{"formula": "MgSiO3", "sg": "C2/m, monoclinic", "xc": "optB86b-vdW", "remark": "doubtful: it includes the strain energy of another functional's geometry", "formation energy from the elements [eV per atom]": -3.00, "experiment": "MgSiO3 (enstatite, Pbca): formation enthalpy = -1547.8 kJ/mol (298 K)"}
{"formula": "SrAl2S4", "sg": "I422, tetragonal", "case": "-0.8% biaxial strain in the (110) plane", "xc": "DSH", "calculated bandgap energy [eV]": 5.85}
{"formula": "FeNi4", "sg": "Immm, orthorhombic", "xc": "PBEsol+DMFT", "maximum long-time d-shell magnetic moment in the paramagnetic phase [μB]": 2.375, "maximum short-time (τ = 0) d-shell moment [μB]": 2.670}
{"formula": "Sc2RuCo", "sg": "Fm-3m", "xc": "PBEsol", "mean carrier speed at the Fermi energy [10⁵ m/s]": 5.357, "intraband plasma frequency ω_p (isotropic average) [eV]": 5.972, "directionally averaged resistivity–mean free path product [10⁻¹⁶ Ω m²]": 8.884}
{"formula": "BaAlAgGe2", "sg": "I-4m2", "xc": "HSE06", "calculated bandgap energy [eV]": 0.00}
{"formula": "Y2ScInN4", "sg": "P4/mmm, tetragonal", "case": "-1% biaxial strain in the (001) plane", "xc": "HSE06", "calculated minimum vertical band gap [eV]": 1.032, "E_strained − E_unstrained [meV/atom]": 3.420, "average of the two in-plane principal stresses (tension taken as positive) [GPa]": -3.995}
{"formula": "ordered In0.5Al0.5Te", "sg": "C2/m, monoclinic", "xc": "PBEsol", "calculated bandgap energy [eV]": 0.00}
{"formula": "BaMn2Bi2", "sg": "I4/mmm, tetragonal", "case": "at 0.5 GPa", "xc": "PBEsol", "remark": "without LO-TO splitting", "highest-frequency Γ mode without LO–TO splitting [cm-1]": 193}
{"formula": "ReB2", "sg": "R-3m, rhombohedral", "case": "+1.6% biaxial strain in the (10-10) plane", "xc": "r2SCAN+SOC", "calculated bandgap energy [eV]": 0.00}
{"formula": "Cu3Au-type VPt3", "case": "+2% uniaxial strain along [111]", "xc": "PBEsol", "average DOS within approximately ±0.2 eV of the Fermi level [states/eV per atom]": 1.085, "electron spin polarization in an energy window around E_F [%]": 74.04, "largest local magnetic moment (spin contribution) [μB]": 1.435, "E_strained − E_unstrained [meV/atom]": 6.764, "axial stress under uniaxial loading (tensile positive) [GPa]": 7.325, "experiment": "unstrained VPt3 (phase not stated): ordered moment = 1 μB (for V, 1.7 K, atomically ordered)"}
{"formula": "PdNiO2", "sg": "R-3m, rhombohedral", "case": "-1% biaxial strain in the (0001) plane", "xc": "r2SCAN", "lowest optical phonon frequency at Γ (imaginary shown as negative) [cm-1]": 146.4}
{"formula": "HfZrS2Te2", "sg": "P-3m1, trigonal", "case": "+1.5% biaxial strain in the (0001) plane", "xc": "rVV10", "remark": "doubtful", "E_strained − E_unstrained [meV/atom]": 4.398}
{"formula": "Cs2Au2Te5Se", "sg": "C2", "xc": "PET-OMat-S (machine-learned potential)", "v_t (polycrystal) [km s⁻¹]": 0.835, "Debye temperature from elastic constants [K]": 81.55}
{"formula": "TiFe4Pd", "sg": "F-43m, cubic", "xc": "MACE-MPA-0 (machine-learned potential)", "arithmetic mean of the Voigt and Reuss shear moduli [GPa]": 83.26, "Young's modulus (Voigt–Reuss–Hill average) [GPa]": 213.2, "elastic modulus C11 [GPa]": 254.2, "elastic modulus C12 [GPa]": 115.1, "elastic modulus C44 [GPa]": 93.92, "Hill-averaged Poisson ratio": 0.280}
{"formula": "SrYIr4", "sg": "F-43m, cubic", "xc": "HISS", "average DOS within approximately ±0.2 eV of the Fermi level [states/eV per atom]": 0.647}
{"formula": "W2HfSi2C5", "sg": "P3m1, trigonal", "xc": "WC", "calculated bandgap energy [eV]": 0.00}
{"formula": "CdZn2O3", "sg": "P3m1, trigonal", "xc": "r2SCAN", "calculated bandgap energy [eV]": 0.49}
{"formula": "Zr2As", "sg": "I4/mmm, tetragonal", "case": "-1% uniaxial strain along [001]", "xc": "HSE06", "calculated bandgap energy [eV]": 0.00}
{"formula": "Sc2SSe2", "sg": "Immm", "case": "+3% biaxial strain in the (001) plane, other dimensions held", "xc": "r2SCAN0", "calculated minimum vertical band gap [eV]": 3.148}
{"formula": "Ba5Ta4O15", "sg": "P-3m1, trigonal", "xc": "HSE06", "remark": "without LO-TO splitting", "highest-frequency Γ mode without LO–TO splitting [cm-1]": 878}
{"formula": "MgRh2CuB", "sg": "P4/mmm", "xc": "PBEsol", "incompressibility [GPa]": 176}
{"formula": "CaSnTe2", "sg": "P4/mmm", "case": "-4.5% biaxial strain in the (001) plane", "xc": "revTPSS", "E_strained − E_unstrained [meV/atom]": 55.66, "average of the two in-plane principal stresses (tension taken as positive) [GPa]": -6.932}
{"formula": "MgLaZn2In", "sg": "I-4m2, tetragonal", "xc": "PET-OMat-S (machine-learned potential)", "lowest optical phonon frequency at Γ (imaginary shown as negative) [cm-1]": 82.45}
{"formula": "Zn4SeSPo2", "sg": "I-4, tetragonal", "case": "+2% uniaxial strain along [110]", "xc": "GAM", "calculated bandgap energy [eV]": 0.16}